First-principles data

Compound  Space group  System  Theory  Remark  Result
bare α-quartz SiO$_2$(0001) surface closed by Si–O–Si bridges  -  O atom (bonded to C and Al, and to Si of the surface) of intact adsorbed AlMe2(OiPr), adsorbed at an areal density of 0.70/nm²  r2SCAN on r2SCAN+rVV10 geometries  -  Bader atomic charge q(O) in the electronic ground state -1.43 e; O Bader charge (core-hole state, incl. hole charge) -0.83 e; ΔN$_{Bader}$ of the adsorbate (core-hole state minus ground state, overestimates charge transfer) 0.13
Y/Ta-substituted SrZrO$_3$ in the perovskite structure (1 Zr-site Y and 1 Zr-site Ta per 8 f.u.)  -  lowest-energy configuration found, zero stress, SG P$\bar{1}$, pseudocubic a ≤ b ≤ c, single-domain, 0 K, strain held fixed  r2SCAN+rVV10 with PBEsol's Born charges and ε∞  this method missed its lab check  orientationally averaged static dielectric constant 39.4; ε$_a$(0) 44.3; static dielectric constant along b 42.0; static k value in the c direction 32.0
*SiHI$_2$ → *SiHI + *I on Mo$_5$Si$_3$(110) (Si-terminated)  -  -  harmonic transition-state theory on r2SCAN+rVV10//rev-vdW-DF2  the same calculation in rev-vdW-DF2 missed its lab check on barriers  log₁₀ of the forward rate constant k$_f$ (s⁻¹) at 200 °C 7.4; log₁₀ of the forward rate constant k$_f$ (s⁻¹) at 300 °C 8.3; log₁₀ of the forward rate constant k$_f$ (s⁻¹) at 400 °C 8.9; log10 of the reverse rate constant in s⁻¹ at 300 °C, per site at unit coverages 3.1
amorphous indium gallium oxide with an atomic In:Ga ratio of 2:1  -  Ga atom (neighbours O at 1.83, 1.84 and 1.86 Å; H at 1.61 Å; nearest metal Ga at 3.06 Å; 1.61 Å from the defect) at an O vacancy holding two H (charge +2; as one H on metal and a hydroxyl; the missing O was bonded to 2 In and 2 Ga; nearest metals Ga at 1.8 Å, Ga at 1.9 Å, In at 2.7 Å, In at 3.2 Å and Ga at 3.5 Å)  LAK on r2SCAN geometries  such values missed their lab check; a learned potential made the glass; includes a lasting rearrangement of the glass  gallium-71 quadrupolar coupling C_Q 13.1 MHz; EFG asymmetry parameter η 0.52
hafnia  Pca2$_1$, no. 29  interstitial H atom paired with an O monovacancy, charge -1, at a 4-fold site of O, C1 symmetry, local vibrational mode: the 3rd highest of 3  DFT-r2SCAN  -  harmonic wavenumber 1011 cm⁻¹
gaseous Ni(dmamp)  -  name: (1-dimethylamino-2-methyl-2-propoxo)nickel  binary-encounter-Bethe (BEB) theory on Hartree-Fock orbitals with an ωB97M-V threshold  not checked against measurements; Hartree-Fock's electronic state differs from DFT's, so it's rougher  Maxwell-averaged electron ionisation rate coefficient ⟨σv⟩ at T$_e$ = 2 eV 1.8e-15 m³/s; Maxwell-averaged electron ionisation rate coefficient ⟨σv⟩ at T$_e$ = 3 eV 8.1e-15 m³/s; Maxwell-averaged electron ionisation rate coefficient ⟨σv⟩ at T$_e$ = 5 eV 3.6e-14 m³/s; Maxwell-averaged electron ionisation rate coefficient ⟨σv⟩ at T$_e$ = 10 eV 1.6e-13 m³/s
Ir(111) slab with a p(2×2) array of O adatoms in threefold fcc positions (¼ monolayer)  -  surface O atom (bonded to Ir, and to C of the adsorbate; 0.9 Å above the adsorbate-free surface's top heavy atom) beside intact adsorbed CF3, adsorbed at an areal density of 0.98/nm²  r2SCAN ΔSCF on r2SCAN+rVV10 geometries  its lab check passed, but had no case like this; a bond of the surface opens  O 1s core-level binding energy relative to E$_F$ (calibrated against one experimental peak) 531.02 eV
Hf$_{0.5}$Zr$_{0.5}$O$_2$ + 3.12 at.% Mg + 3.12 at.% W (cation basis), orthorhombic Pbca, antipolar  -  unstressed, disorder represented by a single Hf$_{15}$Zr$_{15}$MgWO$_{64}$ quasirandom cell  DFT-r2SCAN  not checked against measurements  minimum pseudocubic lattice parameter 5.018 Å; intermediate pseudo-cubic cell parameter 5.075 Å; longest pseudocubic lattice constant 5.237 Å
third transition state in the aqueous cleavage of the Si-N bond of Si(NH2)(OH)2-N(SiH3)2 (a cluster model of silicon nitride) by F⁻ with NH4⁺  -  3 further explicit waters, etchant at 1 mol/L, its parts already together, associative path; at this point: H transfer  ωB97M-V/SMD//B3LYP-D4  -  Wiberg index of the scissile Si–N bond to the leaving group 0.47; central Si atomic charge (IAO) 1.81 e; IAO charge on the leaving N -1.21 e
amorphous oxide with a metal composition of In:Ga:Zn = 4:1:1  -  O atom (bonded to 4 In; 3.20 Å from the defect) at interstitial H (charge +1; as a hydroxyl; nearest metals In at 2.5 Å, In at 2.5 Å, In at 2.8 Å, In at 3.0 Å and In at 3.3 Å)  DFT-r2SCAN  such values missed their lab check; a learned potential made the glass  oxygen-17 quadrupolar coupling C_Q -2.38 MHz; EFG asymmetry parameter η 0.74
antiparallel bilayer of CdI2-type CaCl2 in AbC CbA stacking  -  stacking listed bottom to top, anions in uppercase  HSE06-D3(BJ) on r2SCAN+rVV10 geometries  not checked against measurements; sensitive to the layer spacing, which this method didn't relax  ΔE vs. AbC AcB stacking 91.03 meV per unit cell
rhodium metal  Fm$\bar{3}$m, no. 225  random substitution of rhodium by palladium, mean over directions with stationary atoms, 25.0 defects for every 100 sites of the host lattice  LDA + Kubo-Greenwood on PBEsol geometries  -  residual (zero-temperature) resistivity 12.9 uOhm cm; residual electrical resistivity normalized by defect concentration 0.52 μΩ cm per % of sites
perovskite-phase BaTiO$_3$ with Bi occupying 1 of the Ba sites and Sc occupying 1 of the Ti sites in 8 formula units  -  one quasi-random supercell, stress: none, space group: R3m, pseudocubic axes: a ≤ b ≤ c  DFT-PBEsol  the same calculation in r2SCAN+rVV10 missed its lab check; the cell is polar, so this may be a frozen ferroelectric's response  wavenumber of the soft transverse optical phonon polarised along a 40 cm⁻¹; wavenumber of the soft transverse optical phonon polarised along b 40 cm⁻¹; polar soft-mode frequency ω$_{SM}$ along c 40 cm⁻¹; proportion of the ionic dielectric response along a arising from the soft phonon 0.28; relative weight of the soft mode in the phonon part of the permittivity (E ∥ b) 0.28; soft-mode fraction of the ionic dielectric tensor component ε$_{ion}$,cc 0.28
(OH + H)/Si(100)-(2×1) (one pair per dimer, all OH on one side of the row)  -  O atom (bonded to C and Ti; one of 4 alike) of intact adsorbed Ti(OMe)4, adsorbed at an areal density of 0.85/nm²  r2SCAN+rVV10  the surface is metastable, as it has a lower form; at best metastable, as a reacted form is lower  bond distance R(O–C) 1.41 Å; bond distance R(O–Ti) 1.83 Å; height above the topmost non-hydrogen atom of the adsorbate-free surface 1.2 Å
stepped Pt(100) surface with a single Rh adatom at a close-packed step  -  -  transition-state theory on r2SCAN+rVV10  this method missed its lab check on barriers; functionals disagree on its spin  rate constant k(25 °C) per path for descent of the step by hopping 2.3e-09 s⁻¹; rate constant k(100 °C) per path for descent of the step by hopping 4.2e-05 s⁻¹; rate constant k(250 °C) per path for descent of the step by hopping 3.0 s⁻¹; rate constant k(400 °C) per path for descent of the step by hopping 1500 s⁻¹
wurtzite AlN  P63mc  Y on Al's site, charge +1, spin 1/2, about Cs symmetry, nucleus: N with 4 Al at 1.85 to 1.91 Å, 2.78 Å from the atom with the most spin, mean of 2 alike  DD-PBE0 on HSE06 geometries  -  isotropic hyperfine parameter A$_{iso}$ of ¹⁴N 2.88 MHz; ¹⁴N anisotropic hyperfine constant b (A∥ = a + 2b) 3.89 MHz; ¹⁴N quadrupole coupling constant e²qQ/h 0.20 MHz; N↑ − N↓ in the atom's Voronoi cell 0.068 electrons
alpha-aluminum oxide  R$\bar{3}$c, no. 167  O monovacancy paired with a Ge-for-Al substitution, overall spin moment 1 μB when the defect charge is -2, 0 μB when it is -3  DFT-r2SCAN  the same atoms are lower as another defect  ΔQ (-2/-3) 2.25 amu^½ Å; largest single-atom relaxation between charge states -2 and -3 0.18 Å
BN  F-43m  C on B's site next to S on N's site, charge +1, spin 1/2, about C3v symmetry, nucleus: B with 4 N at 1.55 to 1.61 Å, 2.6 Å from the atom with the most spin, mean of 6 alike  DFT-HSE06  -  nuclear quadrupole coupling constant of ¹¹B 0.61 MHz; EFG asymmetry parameter η 0.50; N↑ − N↓ in the atom's Voronoi cell 0.009 electrons; PAW-sphere s spin population of the atom 0.001 electrons; l = 1 component of the spin population in the atom's PAW sphere 0.005 electrons
B_i beneath the ferromagnetic Ni(100) surface  -  1.8 B/nm², most stable site at a depth of 2.15–4.3 Å  rev-vdW-DF2  -  maximum host-atom displacement Δr$_{max}$ 0.22 Å; lattice distortion energy of the host 0.69 eV
β-ZrF4(100)  -  ligand transfer F* + SiCl(CH3)3 → Cl* + SiF(CH3)3, which hands Cl to a top Zr atom (originally bonded to 6 F), 1.54 nm² cell  ωB97M-V//r2SCAN+rVV10  r2SCAN+rVV10 missed its lab check on barriers; a lower path may exist; a more strongly bound state lies off this path  overall activation barrier including product desorption (maximum energy increase from any state to a subsequent one) 1.02 eV
amorphous oxide with a metal composition of In:Ga:Zn = 3:2:1  -  O atom (neighbours Ga at 1.87 Å (which has 5 O), In at 2.11 Å (6 O), In at 2.12 Å (6 O)), non-defective cell, melt-quench realization 7, spectrum broadened by 1 eV, photon energies calibrated using the experimental ZnO peak  r2SCAN with half a core hole  such values missed their lab check; a learned potential made the glass  oxygen K-edge photoabsorption onset (defined by σ reaching 0.25 Mb) 532.02 eV; normalized first moment of the O K-edge XAS spectrum over 528–548 eV 538.77 eV; energy of the 1st of 2 peaks in the oxygen K-edge X-ray absorption spectrum 534.4 eV; hν at the 2nd of 2 O K-edge absorption maxima 538.4 eV
zincblende gallium(III) arsenide  -  Cl-for-As substitution, overall spin moment 1 μB when the defect charge is +1, 0 μB when it is 0  DFT-r2SCAN  one charge is never the lowest (negative U); this method missed its lab check  trap level E$_t$ − E$_v$ (+1/0) 0.73 eV; trap depth E$_c$ − E$_t$ (+1/0) 0.23 eV
SiHI$_2$ adsorbed on the N(CH$_3$)$_2$-precovered Si-terminated NbSi$_2$(10$\bar{1}$2) surface (3.9 N(CH$_3$)$_2$/nm²)  -  1.53 nm² surface supercell  rev-vdW-DF2  this method missed its lab check on clean surfaces; the surface itself rearranges; a bond is so stretched that an adsorbate may be little more than its pieces; the layer rearranges into a higher form than its reference, and a lower one may exist; an adsorbed state may be short-lived  energy of formation from HI(g), SiH$_4$(g) and H$_2$(g) -1.96 eV; coverage-induced change in adsorption energy from the clean surface (positive if weaker) 0.68 eV
amorphous oxide with a metal composition of In:Ga:Zn = 2:1:3  -  Zn atom (bonded to 4 O at 1.93 to 2.10 Å), defect-free, melt-quenched sample 3  HSE06 on r2SCAN geometries  such values missed their lab check; a learned potential made the glass  ⁶⁷Zn quadrupole coupling constant (C_Q) 18.6 MHz